Crystal & Space group & Method & Result \\
\hline
Fe4CuAl5 & P4/mmm & r2SCAN & free-carrier plasma frequency 3.42 eV; rms Fermi velocity ⟨v_F²⟩^(1/2) 3.84 ×10⁵ m/s; figure of merit ρ0λ 17.2 ×10⁻¹⁶ Ω m²; smallest intraband plasma frequency 1.55 eV; max. plasma freq. 4.04 eV; resistivity × MFP along the best axis 12.3 ×10⁻¹⁶ Ω m² \\
BaPd2Au10 & Fmmm & r2SCAN & free-carrier plasma frequency 4.31 eV; rms Fermi velocity ⟨v_F²⟩^(1/2) 6.75 ×10⁵ m/s; figure of merit ρ0λ 19.0 ×10⁻¹⁶ Ω m²; smallest intraband plasma frequency 3.79 eV; max. plasma freq. 4.56 eV; resistivity × MFP along the best axis 17.2 ×10⁻¹⁶ Ω m² \\
NiPdAgIn & F-43m & r2SCAN & free-carrier plasma frequency 6.56 eV; rms Fermi velocity ⟨v_F²⟩^(1/2) 7.28 ×10⁵ m/s; figure of merit ρ0λ 8.55 ×10⁻¹⁶ Ω m² \\
CaSc5Pd6 & Cmmm & r2SCAN & free-carrier plasma frequency 5.55 eV; rms Fermi velocity ⟨v_F²⟩^(1/2) 6.17 ×10⁵ m/s; figure of merit ρ0λ 10.3 ×10⁻¹⁶ Ω m²; smallest intraband plasma frequency 5.20 eV; max. plasma freq. 5.86 eV; resistivity × MFP along the best axis 9.20 ×10⁻¹⁶ Ω m² \\
millerite (NiS) & R3m & r2SCAN & free-carrier plasma frequency 3.02 eV; rms Fermi velocity ⟨v_F²⟩^(1/2) 3.52 ×10⁵ m/s; figure of merit ρ0λ 20.4 ×10⁻¹⁶ Ω m²; smallest intraband plasma frequency 1.34 eV; max. plasma freq. 4.88 eV; resistivity × MFP along the best axis 8.18 ×10⁻¹⁶ Ω m² \\
Ti3Pt2Si3 & Cmcm & r2SCAN & free-carrier plasma frequency 2.78 eV; rms Fermi velocity ⟨v_F²⟩^(1/2) 2.87 ×10⁵ m/s; figure of merit ρ0λ 19.5 ×10⁻¹⁶ Ω m²; smallest intraband plasma frequency 2.54 eV; max. plasma freq. 3.20 eV; resistivity × MFP along the best axis 15.8 ×10⁻¹⁶ Ω m² \\
Y4ZnTe3 & Cmmm & r2SCAN+rVV10 & free-carrier plasma frequency 2.45 eV; rms Fermi velocity ⟨v_F²⟩^(1/2) 4.48 ×10⁵ m/s; figure of merit ρ0λ 39.3 ×10⁻¹⁶ Ω m²; smallest intraband plasma frequency 2.19 eV; max. plasma freq. 2.70 eV; resistivity × MFP along the best axis 34.5 ×10⁻¹⁶ Ω m² \\
Y2NiIr4P3 & P-4m2 & r2SCAN & free-carrier plasma frequency 2.12 eV; rms Fermi velocity ⟨v_F²⟩^(1/2) 3.23 ×10⁵ m/s; figure of merit ρ0λ 37.7 ×10⁻¹⁶ Ω m²; smallest intraband plasma frequency 1.14 eV; max. plasma freq. 2.46 eV; resistivity × MFP along the best axis 28.1 ×10⁻¹⁶ Ω m² \\
Hf4AuAlC2 & P-6m2 & r2SCAN & free-carrier plasma frequency 4.07 eV; rms Fermi velocity ⟨v_F²⟩^(1/2) 4.14 ×10⁵ m/s; figure of merit ρ0λ 13.6 ×10⁻¹⁶ Ω m²; smallest intraband plasma frequency 2.55 eV; max. plasma freq. 4.65 eV; resistivity × MFP along the best axis 10.6 ×10⁻¹⁶ Ω m² \\
Sr2RhPdIn4 & Amm2 & r2SCAN & free-carrier plasma frequency 4.27 eV; rms Fermi velocity ⟨v_F²⟩^(1/2) 6.41 ×10⁵ m/s; figure of merit ρ0λ 17.9 ×10⁻¹⁶ Ω m²; smallest intraband plasma frequency 3.75 eV; max. plasma freq. 4.56 eV; resistivity × MFP along the best axis 16.0 ×10⁻¹⁶ Ω m² \\
6H-Ba3SmIr2O9 & - & r2SCAN & free-carrier plasma frequency 0.63 eV; rms Fermi velocity ⟨v_F²⟩^(1/2) 0.97 ×10⁵ m/s; figure of merit ρ0λ 132 ×10⁻¹⁶ Ω m²; smallest intraband plasma frequency 0.61 eV; max. plasma freq. 0.67 eV; resistivity × MFP along the best axis 123 ×10⁻¹⁶ Ω m² \\
SrRh2Zn3 & Cmcm & r2SCAN & free-carrier plasma frequency 3.21 eV; rms Fermi velocity ⟨v_F²⟩^(1/2) 4.53 ×10⁵ m/s; figure of merit ρ0λ 23.0 ×10⁻¹⁶ Ω m²; smallest intraband plasma frequency 2.75 eV; max. plasma freq. 3.85 eV; resistivity × MFP along the best axis 17.6 ×10⁻¹⁶ Ω m² \\
La3Cu2Si4 & C2/m & r2SCAN & free-carrier plasma frequency 2.72 eV; rms Fermi velocity ⟨v_F²⟩^(1/2) 3.46 ×10⁵ m/s; figure of merit ρ0λ 25.7 ×10⁻¹⁶ Ω m²; smallest intraband plasma frequency 1.70 eV; max. plasma freq. 3.16 eV; resistivity × MFP along the best axis 20.4 ×10⁻¹⁶ Ω m² \\
LaMg2GaSn & I4mm & r2SCAN & free-carrier plasma frequency 3.72 eV; rms Fermi velocity ⟨v_F²⟩^(1/2) 4.34 ×10⁵ m/s; figure of merit ρ0λ 17.5 ×10⁻¹⁶ Ω m²; smallest intraband plasma frequency 3.17 eV; max. plasma freq. 4.63 eV; resistivity × MFP along the best axis 10.6 ×10⁻¹⁶ Ω m² \\
Ba2Pd4AlSn & P-3m1 & r2SCAN & free-carrier plasma frequency 4.76 eV; rms Fermi velocity ⟨v_F²⟩^(1/2) 6.52 ×10⁵ m/s; figure of merit ρ0λ 15.4 ×10⁻¹⁶ Ω m²; smallest intraband plasma frequency 1.06 eV; max. plasma freq. 5.79 eV; resistivity × MFP along the best axis 10.6 ×10⁻¹⁶ Ω m² \\
ZrAu & P4/mmm & r2SCAN & free-carrier plasma frequency 6.33 eV; rms Fermi velocity ⟨v_F²⟩^(1/2) 5.94 ×10⁵ m/s; figure of merit ρ0λ 7.77 ×10⁻¹⁶ Ω m²; smallest intraband plasma frequency 5.93 eV; max. plasma freq. 6.52 eV; resistivity × MFP along the best axis 7.14 ×10⁻¹⁶ Ω m² \\